Task: estimate the r²SCAN+SOC result for the (100) surface of BaAuIn2Ge (I4mm) (9.3 Å film).
Answer: average DOS within approximately ±0.2 eV of the Fermi level 0.617 states/eV per atom

Q: What does PBEsol give for a (110) film of Y5PdTe4 (about 13 Å thick (on the ordered crystal's own axes))?
A: The average DOS within approximately ±0.2 eV of the Fermi level is 0.772 states/eV per atom.

Task: estimate the HSE06 result for the (10-11) rhombohedral Y2Hf2Ir3 surface (R-3m) (t_film = 11.7 Å).
Answer: average DOS within approximately ±0.2 eV of the Fermi level 0.433 states/eV per atom

Task: estimate the HSE06 result for the (100) D022 niobium trialuminide surface (t_film = 9.6 Å).
Answer: average DOS within approximately ±0.2 eV of the Fermi level 0.260 states/eV per atom

Q: What does r²SCAN+rVV10 give for trigonal Ti2CoNi2Si4 (P3m1)?
A: The average DOS within approximately ±0.2 eV of the Fermi level is 0.281 states/eV per atom.

Task: estimate the r2SCAN result for the (100) tetragonal VCo3Ni4 surface (I4/mmm) (t_film = 8.6 Å) (remark: doubtful).
Answer: average DOS within approximately ±0.2 eV of the Fermi level 0.773 states/eV per atom, spin polarisation near the Fermi level -53.29 % and max. atomic spin moment ms 2.150 μB

Task: estimate the PBEsol result for a thin (10-10)-oriented layer of Cu7Zn2 (≈12 Å thick, Cu → Ni substitution at the outermost Cu sites).
Answer: average DOS within approximately ±0.2 eV of the Fermi level 0.427 states/eV per atom

Task: estimate the PBEsol result for the (101) surface of V5RhPt4 (P4/mmm) (10.6 Å film).
Answer: average DOS within approximately ±0.2 eV of the Fermi level 1.045 states/eV per atom

Task: estimate the r2SCAN result for the (110) tetragonal Gd2AgZn surface (P4/mmm) (t_film = 7.6 Å).
Answer: average DOS within approximately ±0.2 eV of the Fermi level 0.979 states/eV per atom, spin polarisation near the Fermi level 18.41 % and max. atomic spin moment ms 7.059 μB

Q: What does HSE06 give for a thin (110)-oriented layer of TaNbCrRu (≈11 Å thick, Cr → Mn substitution at the outermost Cr sites) (remark: doubtful)?
A: The average DOS within approximately ±0.2 eV of the Fermi level is 0.487 states/eV per atom.

Q: What does HSE06 give for rhombohedral Zr4CuC2N (R-3m)?
A: The average DOS within approximately ±0.2 eV of the Fermi level is 0.401 states/eV per atom.

Task: estimate the PBEsol result for a thin (11-20)-oriented layer of vanadium aluminum carbide (approximately 7 Å thick, indexed in the ordered unit cell, with Sn on the outermost Al sites).
Answer: average DOS within approximately ±0.2 eV of the Fermi level 0.757 states/eV per atom